DFT results

| compound | symmetry | system | functional | remark | result |
|---|---|---|---|---|---|
| orthorhombic AuAg₄NiSn₂ | Amm2 | on the lattice of AuCu4NiSn2 | r2SCAN meta-GGA | - | average DOS within approximately ±0.2 eV of the Fermi level 0.325 states/eV per atom |
| Li2RuO3 | C2/c | C2 order with 56% unlike pairs | DFT (PBEsol) | doubtful | energy relative to the Immm ordering 3.478 meV per atom |
| AgAsSeS | R3m | - | HSEsol | - | theoretical band gap 0.58 eV |
| trigonal SnSiTe₃ | P3̄1m | - | r2SCAN+rVV10 | - | average DOS within approximately ±0.2 eV of the Fermi level 0.380 states/eV per atom |
| tetragonal Rb₂CdGeSe₄ | I4̄ | - | HSE06 hybrid DFT | - | theoretical band gap 2.52 eV |
| WTi3O8 | Immm | -1.2% biaxial strain in the (001) plane | r2SCAN meta-GGA | - | near-E_F spin polarization 53.47 %; largest single-site spin moment (m_max) 0.856 Bohr magnetons; strain energy 6.327 meV per atom; direction-averaged in-plane stress σ_ip (positive for tension) -7.546 GPa |
| hexagonal WZr₂S₄Se₂ | P6̄m2 | - | rev-vdW-DF2 | - | average DOS within approximately ±0.2 eV of the Fermi level 0.367 states/eV per atom |
| monoclinic K₂PdCu₂Cl₈ | C2/m | - | DFT (PBEsol) | - | volume 23.9 Å^3/atom |